Simulation summary

PBEsol predicts that a (110) slab of Ru-Co-Al compound RuCoAl2 in #123 (t_film = 10.3 Å) has an electronic DOS in a window of about ±0.2 eV centered on the Fermi energy of 0.799 states/eV per atom.